Compound  System  Theory  Remark  Hirshfeld moment of Mo [μB]  Net spin moment [μB]
single Mo atom on free-standing graphene with a one-ring six-atom hole  as adsorbed  r2SCAN+rVV10  the spin state depends on the k-mesh  3.03  2